Computed values

Q: What does BEEF-vdW give for La8As2Te4SeS [C2/m]?
A: The heat of formation is -1.74 eV/atom.

Q: What does r²SCAN give for Co2O [P-31m] (remark: doubtful)?
A: The heat of formation is -0.37 eV/atom.

Task: estimate the OFR2 result for Ti3NbAl12 intermetallic [Im-3m, cubic] (remark: doubtful: it includes the strain energy of another functional's geometry).
Answer: heat of formation -0.37 eV/atom

Task: estimate the MACE-MPA-0 (machine-learned potential) result for the titanium arsenide Ti3As [Pm-3n, cubic].
Answer: heat of formation -0.53 eV/atom